DD-PBE0 on HSE06 geometries predicts that substitutional Cu on the Si site in sinoite (Si2N2O) (charge 0, spin 3/2, about C1 symmetry, nucleus: Cu with 1 O at 1.81 Å and 3 N at 1.87 to 1.89 Å, part of the defect and with the most spin) (remark: transition-metal guests' couplings missed their lab check; the orbital term is left out, and may be large) has a dipolar ⁶³Cu hyperfine coupling A_dip (A∥ = A_iso + 2A_dip) of 35.4 MHz.

B3LYP-D4/C-PCM gives the third transition state in the aqueous oxidation of the Si-Sb bond of SiH2(OH)-SbH2 (a cluster model of antimony-doped silicon) by peracetic acid (3 further explicit waters, etchant at 1 mol/L, multistep oxidation; at this point: Si-O forms and Si-Sb breaks) a d(Si–Sb) for the bond to the leaving group of 2.820 Å, an imaginary frequency magnitude of 59 1/cm, a length of the forming Si–O bond of 3.110 Å and an angle between the forming bond and the leaving-group bond of 140 deg.

rev-vdW-DF2 gives the reaction Ir(hfac)* + O* → Ir(CF3C(O)CC(CF3)O)* + OH* on Ir(111) (hfac: hexafluoroacetylacetonate) (remark: the barrier may be too low, as DFT didn't follow the whole path) a breaking C-H bond distance at the TS of 1.59 Å, a TS H···O distance (bond formation) of 1.11 Å, a transition-state imaginary-mode wavenumber with immobile slab atoms, sign dropped of 499 1/cm, a net charge on the adsorbate at the saddle point (Bader partitioning) of -0.78 e and a zero-point vibrational energy correction to the forward reaction barrier of -0.18 eV.

r2SCAN+rVV10 predicts that a shorted capacitor of polar (Pca21) Hf0.5Zr0.5O2 (001) between Mo(110) electrodes (8 cation planes thick, ordered alloy, bcc Mo strained to fit the film, abrupt single-domain model, polarization counted from cubic fluorite, with Y in place of all the outermost cations and 1/2 O removed for each outermost cation at its top interface, polarized toward the top interface, planes counted from the interface that the polarization points away from) (remark: not checked against measurements) has a layer-resolved out-of-plane cation–anion polar shift (cation layer 2) of 0.25 Å, a layer-resolved out-of-plane cation–anion polar shift (cation layer 3) of 0.26 Å, a layer-resolved out-of-plane cation–anion polar shift (cation layer 4) of 0.26 Å, a layer-resolved out-of-plane cation–anion polar shift (cation layer 5) of 0.26 Å, a layer-resolved out-of-plane cation–anion polar shift (cation layer 6) of 0.26 Å and a layer-resolved out-of-plane cation–anion polar shift (cation layer 7) of 0.24 Å.

r2SCAN+rVV10 predicts that RuO4 adsorbed on the bare (0001) facet of Ru (coverage 0.99 per nm², reacted: split into RuO2 (on Ru) and 2 × O (on Ru), 2 Ru-O bonds opened) (remark: this method missed its lab check; other products may be lower) has a ΔE_ads, reactive, from the gas phase (exothermic < 0) of -6.69 eV.

DFT (r2SCAN) gives a Ga atom (bonded to 4 O at 1.85 to 1.88 Å) (the lower in coupling of 2 such) in low-density a-InGaZnO4 (ρ = 4.75 g/cm³) (defect-free, quenched sample 6) (remark: such values missed their lab check; a learned potential made the glass) a ⁷¹Ga quadrupole coupling constant (C_Q) of 9.9 MHz and an EFG asymmetry parameter η of 0.74.

PBE0-D4//rev-vdW-DF2 predicts that solid Cu(C9H27Si4)(C5H8N2) (C9H27Si4 has SMILES C[Si](C)(C)[Si-]([Si](C)(C)C)[Si](C)(C)C, C5H8N2 has SMILES Cn1[c-][n+](C)cc1) (molecular crystal, space group C2/c, 4 formula units per primitive cell) (remark: the same calculation in rev-vdW-DF2 missed its lab check on differences between like compounds) has a static sublimation energy without vibrational contributions of 129.3 kJ/mol, a molar enthalpy of sublimation at T = 298 K, taken as the electronic sublimation energy minus 2RT of 124.3 kJ/mol and a D4 term of the sublimation energy excluding zero-point and thermal effects of 134.8 kJ/mol.

ωB97M-V//PBE0-D3(BJ) predicts that the gas-phase reaction Hf(OMe)4(NCMe) → Hf(OMe)4 + MeCN (NCMe: acetonitrile) (remark: not checked against measurements) has an enthalpy of bond dissociation at 298 K of 27.6 kJ/mol, a Gibbs free energy of reaction at 298 K and 1 bar of -9 kJ/mol, a Gibbs free energy of reaction at 500 K and 1 bar of -36 kJ/mol and a Gibbs free energy of reaction at 700 K and 1 bar of -62 kJ/mol.

HSE06 on r2SCAN+rVV10 geometries gives a parallel heterobilayer of PtS2 on HfS2 with AbC BcA stacking (sites lettered from the bottom, anions in capitals, strained to a common lattice) (remark: not checked against measurements) a theoretical band-gap energy of 1.85 eV.

ωB97M-V with measured sublimation enthalpies and rev-vdW-DF2's formation energy of the solid gives the reaction 5/2 [Al(N(CH3)2)3]2(g) + TiI4(g) → TiAl(s) + 4 Al(N(CH3)2)2I(g) + 7/2 HN(CH3)2(g) + 7/2 CH3NCH2(g) (remark: this method missed its lab check) a 298 K reaction enthalpy of 9.46 eV.

r2SCAN-D4//ωB97X-D3(BJ) predicts that the gas-phase dissociation AlMe(OH) → Al(OH) + CH3 (remark: not checked against measurements) has a bond strength (BDE, 0 K) of 1.53 eV.

r2SCAN + SOC gives Pd3P in Pnma (r2SCAN structure, axes c < a < b) a G/A (ballistic) across (001) of 0.431 ×10¹⁵ S/m², a G/A (ballistic) across (100) of 0.415 ×10¹⁵ S/m², a G/A (ballistic) across (010) of 0.371 ×10¹⁵ S/m², a G/A (ballistic) across (110) of 0.423 ×10¹⁵ S/m², a G/A (ballistic) across (101) of 0.421 ×10¹⁵ S/m² and a G/A (ballistic) across (011) of 0.413 ×10¹⁵ S/m².

DFT (PBEsol) gives Ba2HfO4 in the Ruddlesden-Popper structure ((001) film at 0% biaxial strain, space group I4/mmm, the ideal Ruddlesden-Popper cell's axes a ≤ b) (remark: not checked against measurements) an a-axis lattice constant of 4.149 Å, a b-axis length of 4.149 Å, a unit-cell dimension c of 13.337 Å, a volume per formula unit of 114.79 Å³ and an average bond angle at the anions bridging octahedra of 180.0 deg.

RPBE//r2SCAN+rVV10 predicts that the reaction butanal → C4H8O* (in which its C bonds to the surface's N) on clean TiN(100) surface (1.16 nm² cell) (remark: not checked against measurements) has a reaction energy before product desorption, relative to the separated reactants of 0.36 eV.

HSE06 ΔSCF on r2SCAN geometries gives substitutional Zn next to substitutional Sn in diamond cubic Si in #227 (charge -2, atom: Zn with 3 Si at 2.31 to 2.32 Å and 1 Sn at 2.52 Å, part of the defect) (remark: such values missed their lab check, which had only other elements; one k-point can split like atoms by about 0.3 eV) a Zn 2p BE shift referenced to the zinc-on-silicon defect with charge -2 of 0.05 eV.

r2SCAN+rVV10//rev-vdW-DF2 predicts that Ta(NH3)Br3* → TaBr3* + NH3* on the N-terminated ε-TaN(10-11) surface (remark: this method puts whole depositions too far uphill) has a ΔrE for separately adsorbed species of -0.48 eV.

DD-r2SCAN gives substitutional S on the N site in beta-Si3N4 (on the N site with 3 Si neighbours at a mean 1.73 Å, net spin 0 μB at charge +1 and 1 μB at charge 0) (remark: one charge is never the lowest (negative U); such values missed their lab check) a vertical PL energy, conduction band electron captured by the defect at q = +1 of 0.29 eV, a vertical photoionization energy for electron emission from charge state 0 of 5.04 eV, a classical (Franck-Condon) emission energy for radiative hole capture at charge 0 of 1.91 eV and a vertical photoionisation energy for hole release from charge state +1 of 6.66 eV.

transition-state theory on optB88-vdW//r2SCAN+rVV10 gives the reaction O-[C5H13O2Si]* + HfCp2Me2 → O-Hf(C5H5)2Me* + [C5H13O2Si]Me (HfCp2Me2 = bis(cyclopentadienyl)dimethylhafnium) at a full inhibitor layer of trimethoxy(propyl)silane (bound by Si(nPr)(OMe)3 + H* → SiC5H13O2* + CH4O; 2.8 per nm²) on amorphous SiO2 surface with an OH density of 4.1 nm⁻² (1.45 nm² cell, gas at 10 Pa) (remark: not checked against measurements; from a constrained structure, not a true saddle; one patch of a glass that a learned potential made; the slab has a lower form; with estimated vibrations) an Arrhenius activation energy Ea with the adsorbed state as initial state, T = 250 °C of 3.26 eV, a log10 of the rate constant from the adsorbed state in s⁻¹ at 250 °C of -19.4 and a log10 of the reactive sticking coefficient at 250 °C of -30.3.

DFT (PBEsol) predicts that Hf on In's site in zinc-blende InP in F-43m (charge +1) has a Hf self-force constant (same in all directions) of 13.8 eV/Å².

DFT (r2SCAN) gives antipolar orthorhombic (Pbca) Hf0.5Zr0.5O2 with Ba on 6.25% of the cation sites and compensating vacancies on 3.12% of the O sites (stress-free, one quasi-random Hf15Zr15Ba2O62 cell) (remark: not checked against measurements) a shortest lattice parameter of the pseudocubic cell of 5.027 Å, a pseudocubic lattice parameter bpc, with apc ≤ bpc ≤ cpc of 5.144 Å and a length of the longest pseudocubic cell edge of 5.298 Å.

r2SCAN+rVV10//rev-vdW-DF2 gives CF3C(O)2CHC(O)CF(O)O adsorbed on the Cu (111) facet (remark: the same calculation in rev-vdW-DF2 missed its lab check) an E_form using H2O, CH4, HF and H2 gases as references of 11.03 eV.

hybrid DFT (HSE06) gives a near-interfacial H_i defect in the SiO2-on-Si(001) structure (model #2) (0.1 Å into the Si from interface 2, bonded to 2 Si at charge +1, bonded to 1 Si at charge -1) (remark: one site in one model) a net spin polarization N↑ − N↓ in charge state +1 of 0.00 μB, a length of the shortest bond formed by the H atom, with Si, charge state +1 of 1.658 Å and a Q(H) from IAO analysis, charge state +1 of -0.17 e.

DFT (r2SCAN) predicts that P42/nmc tetragonal HfO2, Al on 6.25% of cation sites, compensating O vacancies on 1.56% of O sites (clamped to the polar phase's (001) plane at 0% biaxial strain, in its own lowest orientation, one quasi-random Hf30Al2O63 cell) (remark: the same calculation in r2SCAN+rVV10 missed its lab check; the tetragonal cell is distorted, and is tetragonal only on average) has an orientationally averaged static dielectric constant, clamped cell of 28.7, an out-of-plane static dielectric constant (constant strain, c axis in plane) of 34.1, a smallest principal component of the clamped static dielectric tensor of 20.2, a second-largest principal static permittivity at constant strain of 31.3 and an ε_max^S (static, largest principal value) of 34.5.

DFT (r2SCAN) gives the Si self-interstitial in ZrSi2 in #63 (remark: not checked against measurements) a migration volume along b of 2.5 Å³, an attempt frequency for hops along the b axis (Vineyard theory) of 17 THz and an unstable-mode frequency (magnitude) at the saddle point for diffusion along the b axis of 2.7 THz.